## a-InGaZnO4 obtained at a quenching rate of 270 K ps⁻¹, In atom (bonded to 6 O; 2.68 Å from the defect) at interstitial H (charge +1; as a hydroxyl; nearest metals Ga at 2.4 Å, Ga at 2.6 Å, In at 2.7 Å, In at 2.8 Å and Ga at 2.9 Å)
r²SCAN results
remark: such values missed their lab check, which had only other elements; a learned potential made the glass
indium-115 quadrupolar coupling C_Q: 233 MHz
electric field gradient asymmetry parameter: 0.78